Mn₂PdPtTe₈ in C2/m
functional: GGA-PBEsol
enthalpy of formation: -0.27 eV atom⁻¹

Mg₇Sb in P-6m2, silver dopant on a magnesium site (site 2 of 3), site fraction 1/42
functional: mBEEF
remark: doubtful: it includes the strain energy of another functional's geometry
ΔE_sub: -0.34 eV

L12 VCo₃(111), film thickness 6.0 Å
functional: GGA-PBEsol
remark: doubtful
surface energy per unit area: 3.04 J m-2

Ag₃As₂O₈ in P-1, neutral missing silver atom (5-fold site), cell size N_atoms = 26
functional: GGA-PBEsol
DOS within ~0.4 eV of E_F: 0.289 states/eV per atom

La₈Bi₃Te₄Se in R-3m, iodine dopant on a tellurium site (site 2 of 2), site fraction 1/8
functional: r2SCAN+SOC
DOS within ~0.4 eV of E_F: 0.572 states/eV per atom

CaCuAl in I4/mmm, neutral copper self-interstitial, pure-element reservoirs, 30-atom supercell
functional: PET-OMat-S (machine-learned potential)
formation energy E_f: 0.48 eV

AuCu in Pmma, neutral Au vacancy, 32-atom cell, Cu-rich
functional: r2SCAN+rVV10
remark: doubtful: it includes the strain energy of another functional's geometry
formation energy E_f: 1.32 eV

AgZn2AlSe4 in Pm
functional: PET-OMat-S+D3(BJ) (machine-learned potential)
mean atomic volume: 23.7 A^3/atom

Y₈GeP₃Se₄ in R-3m
functional: r²SCAN
DOS within ~0.4 eV of E_F: 0.292 states/eV per atom

In₂PSb in I-42d
functional: HISS
computed bandgap: 1.03 eV

Mg2Zn6S2Te5I in P1, close pair
functional: r²SCAN
remark: doubtful: the reference from which the result counts may be unsound
energy change ΔE on forming the pair from isolated defects: -0.643 eV

SrPd₂In in Pmmn
functional: r²SCAN
cell parameter a: 4.590 Å
b-axis length: 7.145 Å
unit-cell parameter c: 5.836 Å
ρ_calc: 7.206 g/cm3
avg. NN distance r_NN: 2.812 Å
average distance from In to its 6 nearest neighbors: 2.720 Å

BaAuZn₂Ga in I4mm
functional: r²SCAN
DOS within ~0.4 eV of E_F: 0.450 states/eV per atom

In₂B₂As₃Sb(010) in Cm, film thickness 7.4 Å
functional: GGA-PBEsol
EA: 4.36 eV

In₈P₃As₅ in R3m, neutral arsenic on the phosphorus site (site 2 of 3), cell size N_atoms = 48
functional: r²SCAN
computed largest energy gap near the Fermi level: 0.321 eV
computed electronic gap between occupied and empty levels: 0.321 eV

Nb₅W₂(100) in I4/mmm, film thickness 8.0 Å
functional: r2SCAN+SOC
electron work function: 3.75 eV

RbAu₂PSe₄(001) in I222, film thickness 13.1 Å
functional: HISS
remark: doubtful: it includes the strain energy of another functional's geometry
surface energy per unit area: 0.11 J m-2

BaYMn₄P₄ in P4/mmm
functional: r2SCAN+rVV10
DOS within ~0.4 eV of E_F: 0.422 states/eV per atom
spin polarization ratio near the Fermi energy: 3.32 %
maximum spin magnetic moment on a single atom: 2.146 μB

AuSn₅Sb₄(100) in I4/mmm, film thickness 6.4 Å
functional: HSE
remark: doubtful: it includes the strain energy of another functional's geometry
surface energy per unit area: 0.47 J m-2

Na₃Tl₂Br₅(100) in C2/m, film thickness 12.6 Å
functional: HSE03+SOC
computed lowest direct band-gap energy E_dir: 3.693 eV

CsAgCl3 in I4/mmm, Rb substituting for Cs, 1 in 6
functional: r²SCAN
remark: doubtful: the cell, or its vacuum, may be too small for this result
doped-site bond distance d_avg, averaged over the 12 nearest neighbours: 3.626 Å

Hf₅Te₈ in C2/m, iodine dopant on a tellurium site (site 1 of 3), site fraction 1/16
functional: r²SCAN
cell parameter a: 13.32 Å
b-axis length: 8.103 Å
unit-cell parameter c: 9.615 Å
doped-site bond distance d_avg, averaged over the 4 nearest neighbours: 3.102 Å
ΔV_atom/V_atom: 0.135 %

SrMo₂Si₂C in P4/mmm, nitrogen dopant on a carbon site, site fraction 1/4
functional: r²SCAN
ΔE_sub: -1.11 eV

rock-salt PbTe(110) in Fm-3m, film thickness 13.7 Å
functional: GGA-PBEsol
EA: 4.05 eV
measured: PbTe (cubic, Fm-3m): electron affinity = 4.6 eV (298 K)

Pt2Ag in P3, Au substituting for Pt (site 1 of 4), 1 in 24
functional: HSE
DOS within ~0.4 eV of E_F: 0.555 states/eV per atom

Ag₁₂Zn₃Sn in P4/mmm, neutral argon interstitial, pure-element reservoirs, 32-atom supercell
functional: r²SCAN
formation energy E_f: 5.34 eV

LaYO3 in P6/mmm, (10-11) surface, 8.1 Å film
functional: HSE
valence band maximum below the vacuum level: 4.81 eV

O1-NiO₂ in P-3m1, zinc dopant on a nickel site, 11.1% Zn doping
functional: SCAN+rVV10
computed largest energy gap near the Fermi level: 0.578 eV
computed electronic gap between occupied and empty levels: 0.395 eV

Sr4GeTeI2 in P2/m
functional: TPSSh
computed largest energy gap near the Fermi level: 0.635 eV
computed electronic gap between occupied and empty levels: 0.635 eV

Nb₂MoSi₂ in P4/mbm
functional: r²SCAN
mean atomic volume: 15.3 A^3/atom

CoPdCuSn in P3m1, (11-20) surface, 3.9 Å film
functional: GGA-PBEsol
DOS within ~0.2 eV of E_F: 1.049 states/eV per atom
spin polarization ratio near the Fermi energy: -66.45 %
maximum spin magnetic moment on a single atom: 1.503 μB

MgCd3S4 in P-4m2, Be substituting for Mg, 1 in 4
functional: CAM-B3LYP
computed largest energy gap near the Fermi level: 5.268 eV
computed electronic gap between occupied and empty levels: 5.268 eV